Computed values

Formula & Case & Functional & Remark & Result \\
\hline
amorphous HfO₂ bearing 6.7 OH groups per square nanometer & N atom (bonded to 2 C and Ta; one of 4 alike) of intact adsorbed Ta(NMe2)5, coverage 0.84 per nm² & PBEsol ΔSCF on r²SCAN+rVV10 geometries & its lab check passed, but had no case like this; one small patch, and a learned potential made the glass; a bond of the surface opens & core-level N 1s binding energy (from the vacuum level of the adsorbate-free surface, calibrated to one measured line) 402.51 eV \\
AlN(101̄0) (clean surface) & surface N atom (bonded to 3 Al, and to Ti of the adsorbate; level with the adsorbate-free surface's top heavy atom) beside the adsorbed product of the step Ti(NMe2)4 → Ti(NMe2)3* + NMe2*, coverage 1.08 per nm² & PBEsol ΔSCF on r²SCAN+rVV10 geometries & its lab check passed, but had no case like this; the product may have lower forms & core-level N 1s binding energy (from the vacuum level of the adsorbate-free surface, calibrated to one measured line) 401.12 eV; core-level N 1s binding-energy shift (relative to the substrate's own line) -0.24 eV \\
β-Si₃N₄ (101̄0) facet functionalized with NH₂ at 4.5/nm² and NH at 4.5/nm² & surface N atom (bonded to 3 H and Si; donating an H bond to F, donating an H bond to N; level with the adsorbate-free surface's top heavy atom) beside intact adsorbed WF6, coverage 0.76 per nm² & r²SCAN ΔSCF on r²SCAN+rVV10 geometries & its lab check passed, but had no case like this; a bond of the surface opens & core-level N 1s binding energy (from the vacuum level of the adsorbate-free surface, calibrated to one measured line) 404.66 eV; core-level N 1s binding-energy shift (relative to the substrate's own line) 3.31 eV; initial-state part of the N 1s shift (relative to the substrate's own line) 2.23 eV; final-state (screening) part of the N 1s shift (relative to the substrate's own line) 1.08 eV \\
bare Cu(111) & N atom (bonded to 2 C and Zr; N-C 1.45 Å, N-Zr 2.08 Å) of intact adsorbed Zr(NMe2)4, coverage 0.67 per nm² & RPBE ΔSCF on r²SCAN+rVV10 geometries & its lab check passed, but had no case like this; the hole is probably overscreened in this small cell; a charge-transfer final state, so the main line may lie higher & core-level N 1s binding energy (from the Fermi level, calibrated to one measured line) 397.99 eV \\